{"formula": "ScGa(BO₃)₂", "sg": "R3̄, rhombohedral", "xc": "r2SCAN, of the electrons alone, at long wavelengths", "birefringence magnitude": 0.083, "index of refraction": 1.889}
{"formula": "Y2Ge3O9", "sg": "P63/m", "xc": "r2SCAN, of the electrons alone, at long wavelengths", "birefringence magnitude": 0.026, "index of refraction": 1.776}
{"formula": "Hf₇TiO₁₆", "sg": "P1̄, triclinic", "xc": "HSE06, of the electrons alone, at long wavelengths", "birefringence magnitude": 0.075, "index of refraction": 2.109}
{"formula": "monoclinic wolframite scandium niobate", "xc": "HSE06, of the electrons alone, at long wavelengths", "birefringence magnitude": 0.114, "index of refraction": 2.139}
{"formula": "Ho₃ScO₆", "sg": "R3̄, rhombohedral", "xc": "HSE06, of the electrons alone, at long wavelengths", "birefringence magnitude": 0.020, "index of refraction": 1.911}
{"formula": "Zn₃Mo₂O₉", "sg": "P2₁/m, monoclinic", "xc": "HSE06, of the electrons alone, at long wavelengths", "birefringence magnitude": 0.034, "index of refraction": 1.776}
{"formula": "HfSnO₄", "sg": "P2/c, monoclinic", "xc": "r2SCAN, of the electrons alone, at long wavelengths", "birefringence magnitude": 0.057, "index of refraction": 2.057}
{"formula": "SmTaO4", "sg": "C2/c", "xc": "r2SCAN, of the electrons alone, at long wavelengths", "birefringence magnitude": 0.111, "index of refraction": 2.075}
{"formula": "La₂Ti₂O₇ (lanthanum dititanate)", "sg": "Cmc2₁, orthorhombic", "xc": "HSE06, of the electrons alone, at long wavelengths", "birefringence magnitude": 0.070, "index of refraction": 2.166}
{"formula": "double perovskite lanthanum zinc titanate", "xc": "r2SCAN, of the electrons alone, at long wavelengths", "birefringence magnitude": 0.031, "index of refraction": 2.265}
{"formula": "TlHPO₃", "sg": "P2₁/c, monoclinic", "xc": "HSE06, of the electrons alone, at long wavelengths", "birefringence magnitude": 0.028, "index of refraction": 1.706}
{"formula": "Sc₂Si₃O₉", "sg": "P6₃/mcm, hexagonal", "xc": "r2SCAN, of the electrons alone, at long wavelengths", "birefringence magnitude": 0.013, "index of refraction": 1.775}
{"formula": "CaMoO3", "sg": "Pnma", "xc": "HSE06, on the structure from r2SCAN+U, of the electrons alone, at long wavelengths", "birefringence magnitude": 0.527, "index of refraction": 2.670}
{"formula": "As₂O₃ (diarsenic trioxide)", "sg": "P2₁, monoclinic", "xc": "r2SCAN, of the electrons alone, at long wavelengths", "birefringence magnitude": 0.177, "index of refraction": 1.910, "observed": "As2O3 (claudetite): refractive index 1.92 (biaxial crystal); As2O3 (claudetite, P21/c): size of the birefringence 0.14 (greatest minus least index)"}
{"formula": "Ca₂V₂O₇ (calcium pyrovanadate)", "sg": "C2/m, monoclinic", "xc": "HSE06, of the electrons alone, at long wavelengths", "birefringence magnitude": 0.057, "index of refraction": 1.802}
{"formula": "HfSiO4", "sg": "I41/amd", "xc": "HSE06, of the electrons alone, at long wavelengths", "birefringence magnitude": 0.056, "index of refraction": 1.880}
{"formula": "Sr4LaO(BO3)3", "sg": "Cm", "xc": "r2SCAN, of the electrons alone, at long wavelengths", "birefringence magnitude": 0.029, "index of refraction": 1.731}
{"formula": "alpha-quartz-type gallium orthoarsenate", "sg": "P3₁21, trigonal", "xc": "r2SCAN, of the electrons alone, at long wavelengths", "birefringence magnitude": 0.028, "index of refraction": 1.707}
{"formula": "ScTaO4", "sg": "C2/c", "xc": "r2SCAN, of the electrons alone, at long wavelengths", "birefringence magnitude": 0.150, "index of refraction": 2.211}
{"formula": "Al₂Te₄O₁₁", "sg": "P2₁/c, monoclinic", "xc": "HSE06, of the electrons alone, at long wavelengths", "birefringence magnitude": 0.043, "index of refraction": 1.908}
{"formula": "ZnTa2O6", "sg": "P42/mnm", "xc": "r2SCAN, of the electrons alone, at long wavelengths", "birefringence magnitude": 0.079, "index of refraction": 2.257}
{"formula": "Ag₂VO₂(PO₄) (silver vanadium phosphorus oxide)", "sg": "C2/m, monoclinic", "xc": "HSE06, of the electrons alone, at long wavelengths", "birefringence magnitude": 0.135, "index of refraction": 1.964}
{"formula": "scheelite-type hafnium germanate", "xc": "HSE06, of the electrons alone, at long wavelengths", "birefringence magnitude": 0.051, "index of refraction": 2.029}
{"formula": "HfMo2O8", "sg": "C2/m", "xc": "r2SCAN, of the electrons alone, at long wavelengths", "birefringence magnitude": 0.172, "index of refraction": 2.028}